DFT results

[DFT-HSE06] Sr2PtO4 (Cmmm, No. 65): average electron effective mass = 1.45 m0
[DFT-r2SCAN] CsNaSn2O3 (C2, No. 5): average electron effective mass = 0.71 m0
[SG4] MgAgAuGeS4 (I-4, No. 82): average electron effective mass = 0.14 m0
[mBEEF] BaMgAsH (P3m1, No. 156): average electron effective mass = 0.43 m0
[DFT-r2SCAN] AuAsO4 (I-4): average electron effective mass = 2.05 m0
[DFT-PBEsol] Ba4Ge3O10 (I4/mmm, No. 139): average electron effective mass = 0.26 m0
[DFT-HSE06] ordered AuSeI0.25Br0.75 (P1, No. 1): average electron effective mass = 0.40 m0
[TASK] SrGeS2 (R-3m, No. 166): average electron effective mass = 0.36 m0
[DFT-PBEsol] HfTi2SiC4 (P3m1, No. 156): average electron effective mass = 0.61 m0
[PBEsol+D3] RbMgAs3O6 (R3, No. 146): average electron effective mass = 0.95 m0
[r²SCAN+D3(BJ)-ATM] ordered Mg0.25Cd0.75Se0.75S0.25 (R3m, No. 160): average electron effective mass = 0.15 m0
[DFT-PBEsol] Li2LaBiSe3S (Pm, No. 6): average electron effective mass = 0.35 m0
[DFT-PBEsol] LiTlO2 (P3m1, No. 156): average electron effective mass = 0.29 m0
[DFT-r2SCAN] ordered BaAgAs0.5P0.5 (P-6m2, No. 187): average electron effective mass = 0.50 m0
[DFT-r2SCAN] Li2BaI4 (C2/m) (remark: doubtful: two programs disagree under PBEsol): average electron effective mass = 0.78 m0
[DFT-PBEsol] Cs3H2F (Immm, No. 71) (remark: doubtful): average electron effective mass = 0.77 m0
[SG4] ScSeF (C2/m, No. 12): average electron effective mass = 0.86 m0
[DFT-r2SCAN] Cu2GeSTeSe (P21, No. 4) (remark: doubtful: the gap is so narrow that the bands may be inverted): average electron effective mass = 0.08 m0
[DFT (LDA)] ordered LiMg0.5Zn0.25Cd0.25As (I-42m, No. 121): average electron effective mass = 0.10 m0
[DFT-HSE06] B2CSe (I-42d, No. 122): average electron effective mass = 0.32 m0
[DFT (LDA)] BNbO4 (F-43m, No. 216) (remark: doubtful): average electron effective mass = 2.64 m0
[DFT (LDA)] AsSO3F (P21/m): average electron effective mass = 0.79 m0
[DFT-r2SCAN] Ba2Ca2Zn2BiAs3 (Cm, No. 8) (remark: doubtful): average electron effective mass = 0.28 m0
[DFT-HSE06] CaSe3 (Pc, No. 7): average electron effective mass = 0.31 m0